DFT results

Task: estimate the DFT-HSE06 result for MgAl₂O₄ (magnesium aluminum oxide) (R3m) (-3.6% strain along the [112̄0] axis, no transverse cell relaxation).
Answer: theoretical band gap 6.8 eV

Q: What does r2SCAN+rVV10 give for intermetallic Sc₂Rh₄ZnSn (R3̄m)?
A: The volume is 15 Å³ per atom.

Q: What does DFT-PBEsol give for VGe₂ (vanadium germanide) (I4/mmm)?
A: The density of states within about 0.2 eV of the Fermi level is 0.428 states/eV per atom, the mean Fermi velocity is 4.822 10⁵ m/s, the shear modulus (Hill average) is 113.2 GPa, the Young's modulus (Hill average) is 270.8 GPa, the energy relative to the Fddd structure is 2.280 meV/atom and the Poisson's ratio (Hill average) is 0.196.

Task: estimate the DFT (LDA) result for MnCo (Pm-3m) (+3% uniaxial strain along [001]).
Answer: orbital moment of the most magnetic element 0.030 μB, energy relative to the unstrained cell 6.126 meV/atom and uniaxial stress, positive in tension 6.054 GPa